1. Mo3 S3 Se2 Te1 (space group #1): r2SCAN+D3(BJ) lattice parameter a 3.275 Å, b-axis length 6.782 Å, lattice constant c 8.626 Å
2. Ag2SnSe3, (010) film, about 13 Å thick ({110} on the underlying cubic axes): DFT (PBEsol) lattice parameter a 4.267 Å, b-axis length 6.019 Å, mean nearest-neighbour (NN) spacing 2.533 Å, out-of-plane distance between the outermost atoms 10.72 Å